compound; space group; theory; distance to the convex hull [meV per atom]; cohesive energy per atom [eV per atom]; mass per unit volume [g/cc]
Ag2CuRhF6; P2_1/c; DFT-r2SCAN; 68; 3.50; 6.42